Computed values

La2NiRhSn4 in Amm2 | DFT-r2SCAN | average interband ε₂ between 800 and 2500 nm: 23
LaRuGe in P4/nmm | DFT-r2SCAN | average interband ε₂ between 800 and 2500 nm: 19